We ran MACE-MPA-0 (machine-learned potential) on neutral antisite Co on the Pt sublattice in Co2Pt (Pnma, #62) (supercell of 24 atoms, under cobalt-rich conditions) and found that its formation energy E_f is 0.14 eV.
We ran DFT (r2SCAN) on the (11-20) surface of Mg2Ag3In (P-3m1) (4.7 Å film) and found that its γ_surf is 0.79 J/m^2.
When IrNi5Zn6(010) (Cmmm, #65) (12.2 Å thin film) is calculated with DFT (r2SCAN), the WF is 4.76 eV.
We ran PBEsol+SOC on Sc3Co2Pd(110) (P4/mmm, #123) (4.4 Å thin film) (remark: doubtful: it includes the strain energy of another functional's geometry) and found that its γ_surf is 1.53 J/m^2.
We ran hybrid DFT (HSE06) on ZrMo2O8 (C2/c) and found that its E_onset (α = 10 μm⁻¹) is 4.723 eV, its reflectivity R(λ = 589 nm) is 14.74 %, its 589 nm refractive index is 2.246, its extinction coefficient at 589 nm is 0.000, its 193 nm refractive index is 2.397 and its extinction coefficient at 193 nm is 1.510.
When N incorporated on the O sublattice (next to 2 Pt and 1 Ti) in TiPtO4 (I4_1md, #109) (on 1 of 24 sublattice sites) is calculated with DFT (r2SCAN), the calculated maximum bandgap in the neighbourhood of the Fermi energy is 1.023 eV and the calculated highest occupied to lowest unoccupied eigenvalue gap is 1.023 eV.
We ran DFT (r2SCAN) on Nb8W(110) (I4/mmm, #139) (20.8 Å thin film) and found that its mean nearest-neighbour distance is 2.798 Å, its vertical distance between the film's topmost and bottommost nuclei is 18.45 Å and its closest atom–atom distance is 2.738 Å.
When a sheet of Hf2ZrS4Se2 is calculated with hybrid DFT (HSE06), the electron affinity is 4.92 eV.
We ran r²SCAN+D3(BJ) on Mg2AlGaTe2Se3 (C2/m, #12) and found that its E_f is -0.87 eV/atom.
When Br incorporated on the S sublattice (site 2 of 2) in Sc2S3 (Fddd, #70) (on 1 of 24 sublattice sites) is calculated with TM (remark: doubtful: it includes the strain energy of another functional's geometry), the substitution energy E_sub is 0.26 eV.
We ran TM on a substitutional Sc impurity in hcp Y (on 1 of 36 sublattice sites) (remark: doubtful: it includes the strain energy of another functional's geometry) and found that its substitution energy E_sub is 0.13 eV.
We ran DFT (LDA) on ordered Cd0.25Zn0.75Se0.75Te0.25(11-20) (P3m1, #156) (10.3 Å thin film) and found that its valence band maximum below the vacuum level is 5.38 eV.